Formula & Symmetry & System & Method & Remark & Result \\
\hline
low-density amorphous structure of InGaZnO4 at 4.75 grams per cubic centimetre & - & Zn atom (bonded to 4 O at 1.91 to 1.99 Å), quenched structure 6, no defects & r2SCAN with semicore states & such values missed their lab check; a learned potential made the glass; the sign means little, as η is near 1 & nuclear quadrupole coupling constant C_Q of ⁶⁷Zn 20.3 MHz \\
Si (silicon) & - & defect pair of H in an interstitial position and a substitutional Zn atom, charge 0, spin 1/2, about C1 symmetry, nucleus: Si with 4 Si at 2.36 to 2.37 Å, 7.77 Å from the atom with the most spin & r2SCAN on HSE06 geometries & probably depends on the cell's size; the isotropic part lacks core polarization & ²⁹Si a_iso -9.76 MHz; A_dip(²⁹Si) (A∥ = A_iso + 2A_dip) -3.47 MHz \\
amorphous In-Zn-O with In:Zn = 1:2 & - & Zn atom (bonded to 4 O at 1.90 to 2.05 Å), quenched structure 2, no defects & DFT-r2SCAN & such values missed their lab check; a learned potential made the glass & nuclear quadrupole coupling constant C_Q of ⁶⁷Zn -20.8 MHz; electric field gradient asymmetry parameter 0.87 \\
Co-for-Pt substitution in a freestanding 1T-phase PtS2 monolayer & - & - & rev-vdW-DF2 & not checked against measurements & formation energy when neutral (from hcp Co and fcc Pt) 0.71 eV \\
Ru (ruthenium) & P63/mmc & Hf dissolved & PBEsol on r2SCAN geometries & the same calculation in r2SCAN missed its lab check on differences between solutes & equilibrium vacancy-mechanism diffusion activation energy Q, measured from its lowest-energy site 5.02 eV \\
H_i near the a-Al2O3/a-InGa3Zn2O8 interface & - & host a-InGa3Zn2O8, depth from interface 1: 0.9 Å, bonded neighbors: 1 O at q = +1, 1 Ga and 1 Zn at q = -1, Fermi level: VBM of a-InGa3Zn2O8, reservoir: H2 molecules & DFT-r2SCAN & one site in one model; not checked against measurements & formation energy of the +1 charge state -2.26 eV \\
bare TiN(100) slab & - & reaction [C6H6N]* + Mo(NMe2)4 → NMe2* + [C6H6N]Mo(NMe2)3 (Mo(NMe2)4 = tetrakis(dimethylamido)molybdenum) at a full inhibitor layer of aniline (bound by aniline → C6H6N* + ½ H2; 4.5 per nm²), 1.78 nm² of surface per supercell & r2SCAN+rVV10 & not checked against measurements; from a constrained structure, not a true saddle & apparent barrier (transition state vs. separated reactants) 3.47 eV \\
monoclinic hafnium oxide & - & Co incorporated on the Hf sublattice, charge +1, spin 1, about C1 symmetry, nucleus: Co with 6 O at 1.83 to 2.06 Å, part of the defect and with the most spin & DFT-HSE06 & transition-metal guests' couplings missed their lab check; a lower, rearranged state exists; the ground state is unsure; the orbital term is left out, and may be large & ⁵⁹Co isotropic hyperfine parameter a -66.5 MHz; ⁵⁹Co anisotropic HFCC T (A∥ = a_iso + 2T) 59.4 MHz \\
a shorted capacitor of wurtzite Al0.67Sc0.33N (0001) between Al-ended IrAl(001) electrodes & - & 8 cation planes thick, ordered alloy with zigzag chains of the rarer cation, CsCl-type IrAl strained to fit the film, abrupt single-domain model & spin-polarized r2SCAN+rVV10 on geometries relaxed without spin & the same calculation in r2SCAN+rVV10 missed its lab check; the electrode is strained by up to 5.7%; includes any change in the interface's bonding & ΔφBn on switching P from pointing toward the electrode to pointing away from it -1.28 eV \\
alpha-quartz SiO2 & P3221 & C on Si's site next to Mg on Si's site, charge -1, spin 1/2, about C1 symmetry, nucleus: O with 2 Si at 1.61 to 1.62 Å, 2.52 Å from the atom with the most spin & r2SCAN on HSE06 geometries & in a test radical the isotropic part was over 25% off the all-electron value & ¹⁷O isotropic hyperfine coupling constant -20.0 MHz; electron–nuclear dipolar coupling constant T for ¹⁷O (A∥ = A_iso + 2T) -10.5 MHz \\
WF6 on β-Si3N4(0001) with surface coverages of 6.0 NH2/nm² and 6.0 NH/nm² & - & molecular adsorbate, areal density 0.67 nm⁻² & r2SCAN+rVV10 & - & Bader net charge on the adsorbed molecule or its fragments -0.32 e; VL shift upon adsorption 1.16 eV \\
the Σ25 (430)[001] symmetric tilt grain boundary in bcc Mo & - & - & DFT-r2SCAN & not checked against measurements & interfacial work of separation 4.78 J/m2 \\
amorphous In-Ga-Zn oxide (In:Ga:Zn = 3:1:2) & - & O atom (neighbours Ga at 1.82 Å (which has 4 O), Ga at 1.84 Å (4 O), In at 2.27 Å (6 O)), defect-free, quenched sample 4 & LAK ΔSCF on r2SCAN geometries & not checked against measurements; a learned potential made the glass & O 1s XPS binding energy shift vs. the mean over O atoms in the defect-free film 0.59 eV \\
H abstraction from H2O* by Me-amd* yielding OH* and HMe-amd* on the (111) surface of rhodium & - & HMe-amd: N,N'-dimethylacetamidine, Me-amd: N,N'-dimethylacetamidinate & harmonic transition-state theory on r2SCAN+rVV10//rev-vdW-DF2 & the same calculation in rev-vdW-DF2 missed its lab check on barriers; the slab's lower magnetic state isn't used & lg(kf/s⁻¹) at 200 °C, site-normalised, unit coverages 9.1; lg(kf/s⁻¹) at 300 °C, site-normalised, unit coverages 9.2; lg(kf/s⁻¹) at 400 °C, site-normalised, unit coverages 9.2; log10 kb (s⁻¹ per site, unit coverages) at 300 °C 11.4 \\
amorphous MoO3 with 4.1 OH/nm² (model of the native oxide on Mo) & - & reaction O-H* + Ru(dmbd)(CO)3 → O-Ru(CO)3(dmbd·H)* (Ru(dmbd)(CO)3 = tricarbonyl(2,3-dimethylbutadiene)ruthenium), at a gas pressure of 10 Pa, in a 1.46 nm² simulation cell & transition-state theory on HSE06-D3(BJ)//r2SCAN+rVV10 & r2SCAN+rVV10 missed its lab check on sticking probabilities; a lower path may exist; a structure isn't fully relaxed; an electron probably moves on adsorption; its electronic state is in doubt; one patch of a glass that a learned potential made; the path was followed in a higher electronic state & Arrhenius activation energy of the surface reaction starting from the adsorbed state at 250 °C 0.48 eV; log10 of the rate constant from the adsorbed state in s⁻¹ at 250 °C 8.9; log10 of forward reaction events per site per second at 250 °C, disregarding the reverse reaction 1.6 \\
rearranged form of bare C54-TiSi2(001), after adsorbing 3.8 H per nm² & - & removal of one surface atom as SiH4(g), periodic surface cell, 1.57 nm² in area & RPBE//r2SCAN+rVV10 & not checked against measurements; an upper bound & E_removal (easiest site found, any ligands from the surface) 0.20 eV \\
β-Ga2O3 (C2/m) with F on 1.11% of the O sites (6.3×10²⁰ cm⁻³) & - & periodic array of neutral dopants, site beside 3 Ga (1 of them tetrahedral), at the undoped r2SCAN lattice, site symmetry m, no spin-orbit coupling & LAK on r2SCAN geometries & the same calculation in HSE06 missed its lab check; another form is close in energy, and other methods may prefer it & theoretical Δ(EC − EV) of the pristine host with the same density n of jellium-compensated electrons -0.003 eV; optical bandgap increase of the undoped host with as many excess electrons in a homogeneous neutralizing background 0.826 eV; optical mass m_opt with the donors replaced by host atoms and jellium at the same free-electron count 0.393 m0; unscreened plasma energy Ep of the undoped host with an equal conduction-electron density on a uniform positive background 1.49 eV \\
CaF2 (calcium fluoride) & Fm-3m & 1/2[110](001) slip, cut between adjacent atomic planes with a spacing of 1.36 Å & LDA on r2SCAN geometries & not checked against measurements & unstable stacking-fault energy, relaxed only along the normal 1291 mJ/m² \\
gas-phase ion-pair formation e⁻ + RhMe(CO)2 → RhMe(CO)⁻ + CO⁺ + e⁻ & - & - & r2SCAN-D4//ωB97X-D3(BJ) & not checked against measurements & reaction threshold energy from thermochemistry at 0 K 14.29 eV \\
amorphous indium gallium zinc oxide with an atomic ratio of In:Ga:Zn = 3:2:1 & - & O atom (bonded to 3 In and 1 Ga; 3.27 Å from the defect) at interstitial H (charge -1; as H on metal; nearest metals Ga at 1.6 Å, In at 2.5 Å, In at 2.7 Å, Ga at 3.2 Å and Ga at 3.3 Å) & HSE06 on r2SCAN geometries & such values missed their lab check; a learned potential made the glass; usually not the lowest form at this charge; includes a lasting rearrangement of the glass; the sign means little, as η is near 1 & nuclear quadrupole coupling constant C_Q of ¹⁷O 2.12 MHz \\
Si substituting for Ti at the metastable form of the coincidence interface of C54 TiSi2(001) with N-terminated wurtzite AlN(000-1) & - & 0.79 nm² per antisite atom, 4:9 coincidence of surface unit cells, 0.1° in-plane rotation, strain in AlN of 2.5% and 1.9%, a-axis shortest and c-axis longest & RPBE & the same calculation in r2SCAN missed its lab check; an idealized interface, with no sites tried inside the AlN; the clean interface may be only metastable; the conductor would break within itself first; includes a transfer of charge that parted faces wouldn't have & ΔW_sep per antisite (Rice–Wang), antisite on the AlN fracture surface, negative if embrittling -3.31 eV \\
amorphous In-Ga-O with In:Ga = 1:1 & - & O atom (bonded to 2 In and 1 Ga; 2.95 Å from the defect) at an O vacancy (charge 0; the missing O was bonded to 2 In and 1 Ga; nearest metals Ga at 1.5 Å, In at 1.7 Å, In at 2.7 Å, Ga at 3.1 Å and Ga at 3.2 Å) & LAK on r2SCAN geometries & such values missed their lab check; a learned potential made the glass & nuclear quadrupole coupling constant C_Q of ¹⁷O 4.96 MHz \\
lutetium nickel phosphide Lu2Ni12P7 & P-6 & crystal structure from r2SCAN & r2SCAN+SOC + Boltzmann transport with a constant relaxation time & the same calculation in r2SCAN missed its lab check on Hall coefficients for a constant mean free path; a component's sign depends on the scattering that is assumed; so anisotropic that a polycrystal's value can lie far from the mean & normal Hall coefficient at 295 K (low field along a, negative for n-type conduction) 0.280 ×10⁻¹⁰ m³/C; normal Hall coefficient at 295 K in a weak magnetic field parallel to c (negative for n-type conduction) 6.91 ×10⁻¹⁰ m³/C; orientationally averaged weak-field ordinary Hall coefficient at 295 K 2.49 ×10⁻¹⁰ m³/C \\
hydroxylated α-Al2O3(0001), with 15.3 bridging OH per nm² & - & band of the Al-O stretch of OH bonded to two Al (one mode per cell) at the reacting site after the step O-H* + MoCl5 → O-MoCl4* + HCl, 1.4 nm² cell & DFT-PBEsol & the product may have lower forms & mean bond length ⟨r⟩ of the stretching bonds 1.797 Å \\